Simulation summary

ordered Sc2S0.5Te2.5 in No. 2, selenium incorporated on the tellurium sublattice (site 1 of 3), 1 in 15 by OFR2 -> N(E) within ~0.4 eV of EF 0.229 states/eV per atom